DFT results

| Compound | Symmetry | Theory | Remark | Result |
|---|---|---|---|---|
| Mg<sub>2</sub>AgAu<sub>9</sub> | P4/mmm | r2SCAN | - | plasma frequency 7.53 eV; rms Fermi velocity 11.5 ×10⁵ m/s; resistivity times mean free path 10.2 ×10⁻¹⁶ Ω m²; lowest plasma frequency 7.44 eV; highest plasma frequency 7.58 eV; resistivity times mean free path along best axis 10.1 ×10⁻¹⁶ Ω m² |
| MgScInTe<sub>3</sub> | Cmcm | r2SCAN+rVV10 | - | mean electron mass 0.76 m_e |
| CeCu6O8Br | Fm-3m, cubic | r2SCAN | - | electrons per atom (filled shells, O 2p) 5.0; band centre from the Fermi level (filled shells, O 2p) -4.13 eV; electrons per atom (filled shells, Br 4p) 5.7; band centre from the Fermi level (filled shells, Br 4p) -2.34 eV |
| SrCaTiNbO<sub>6</sub> | F-43m | r2SCAN+U | - | colour CIELAB (L*) 26; colour CIELAB (a*) -10; colour CIELAB (b*) -15; colour CIELAB (C*) 18 |
| C<sub>12</sub>H<sub>8</sub>Br<sub>2</sub>CuN<sub>4</sub>Se<sub>2</sub> | P-1 | r2SCAN+rVV10 | - | electrons per atom (filled shells, Cu 3d) 9.4; band centre from the valence band top (filled shells, Cu 3d) -2.39 eV; electrons per atom (filled shells, C 2p) 2.8; band centre from the valence band top (filled shells, C 2p) -5.11 eV; electrons per atom (filled shells, N 2p) 3.6; band centre from the valence band top (filled shells, N 2p) -4.38 eV |
| Mg<sub>4</sub>W<sub>2</sub>O<sub>9</sub> | C2/c | r2SCAN+U | - | site moments (W) 0.39 μB |
| Ho4N2S3 | C2/m | r2SCAN shifted to the HSE06 gap | 4f levels left out | calculated onset above band gap 0.95 eV; onset of direct absorption at 10 per μm 3.57 eV; direct absorption at 589 nm 0.00 per μm; efficiency of an ideal solar cell 0.5 μm thick by direct absorption 4.6 % |
| LaGdO<sub>2</sub>I<sub>2</sub> | P4mm | HSE06 | - | calculated band gap 4.51 eV |
| KCuF<sub>5</sub> | Imma | r2SCAN | - | net moment 0.00 μB/atom |
| WNi<sub>4</sub>Pt<sub>4</sub> | I4/mmm | r2SCAN | - | energy of formation -0.09 eV/atom |
| KFeTiS<sub>3</sub> | Cmcm | HSE06 | - | calculated band gap 1.05 eV |
| Sr<sub>4</sub>PdAu<sub>3</sub> | Pmm2 | r2SCAN | - | shear modulus 19.9 GPa; Young's modulus 51.6 GPa; Poisson ratio 0.30; density 7.51 g/cm³; hydrostatic bulk modulus 42.7 GPa; universal anisotropy index 0.21 |